Q: What does r2SCAN+rVV10 give for a self-supporting (100)-cut sheet of tetragonal anatase (I41/amd) TiO$_2$ made up of 4 layers of cations (bare) (remark: not checked against measurements)?
A: The average net cation charge from Bader analysis in cation layer 1 from the surface, mean of both surfaces is 2.27 e and the average net cation charge from Bader analysis in cation layer 2 from the surface, mean of both surfaces is 2.33 e.

Q: What does r2SCAN+rVV10 give for the reaction HfCl4 → HfCl3* + Cl* at a full inhibitor layer of benzotriazole (bound by benzotriazole → C6H5N3*; 2.0 per nm²) on pristine W(110) (1.48 nm² cell)?
A: The q$_B$(reacting W, TS) from Bader charge analysis is 0.33 e, the q$_B$(reacting Hf, TS) from Bader charge analysis is 2.45 e and the q$_B$(reacting Cl, TS) from Bader charge analysis is -0.69 e.

Q: What does PBEsol give for La$_4$Rh$_3$ [I$\bar{4}$3d] (r2SCAN structure)?
A: The average Fermi velocity is 2.92 ×10⁵ m/s.

Task: estimate the ωB97M-V//PBE0-D3(BJ) result for the gas-phase reaction Al(CH3CH(CH2)CH3)3 → Al(CH3CH(CH2)CH3) + CH3CH(CH3)CH2CH2CH(CH3)CH3 (remark: not checked against measurements).
Answer: heat of reaction, ΔH, at 298 K 138.1 kJ mol⁻¹

Q: What does transition-state theory on r2SCAN+rVV10 give for a single Cu adatom at an Zn-substituted A-type step of Cu(111), with every second edge atom replaced by Zn (remark: this method missed its lab check on barriers; the added element's arrangement is assumed; the prefactor is assumed, and may be tenfold off)?
A: The exchange rate per path for step descent at 25 °C is 2.7e+07 s⁻¹, the exchange rate per path for step descent at 100 °C is 2.5e+08 s⁻¹, the exchange rate per path for step descent at 250 °C is 3.3e+09 s⁻¹ and the exchange rate per path for step descent at 400 °C is 1.4e+10 s⁻¹.

Q: What does PBE0-D3(BJ) give for the gas-phase reaction GeCl2(SMe2) → GeCl2 + Me2S?
A: The reactant Ge-S distance to the leaving group is 2.576 Å, the Σ(Wiberg-Mayer bond orders) to the leaving ligand is 0.55, the relaxed force constant of the breaking bond is 51 N/m, the q$_{Bader}$(leaving ligand) in the reactant is 0.19 e and the vertical bond dissociation energy, electronic energy only is 99 kJ mol⁻¹.

Task: estimate the r2SCAN on r2SCAN+rVV10 geometries result for a C atom (bonded to H, 2 C and Zr; one of 5 alike) of intact adsorbed ZrCp(NMe2)3 on adsorbate-free CoSi$_2$(111) cut to expose an intact Si-Co-Si sandwich layer (coverage 0.91 per nm²) (remark: the hole is probably overscreened in this small cell; a charge-transfer final state, so the main line may lie higher).
Answer: C Bader charge (core-hole state, incl. hole charge) -1.29 e and core-hole-induced increase in the adsorbate's Bader electron count (overestimates CT) 0.78

Task: estimate the transition-state theory on r2SCAN+rVV10 result for the reaction N-AlMe(OiPr)* + H → N-Al(OiPr)* + CH4 (ligand's removal by a hydrogen atom; following N-H* + AlMe2(OiPr) → N-AlMe(OiPr)* + CH4; the grafted Al is bonded to one N and one NH2 of the surface) on AlN(10-10), with one NH2 on each top Al and one H on each top N (0.93 nm² cell) (remark: not checked against measurements).
Answer: log10 of the rate constant in s⁻¹ from the adsorbed state at 300 °C 4.8 and log10 of the rate constant in s⁻¹ from the adsorbed state at 400 °C 6.0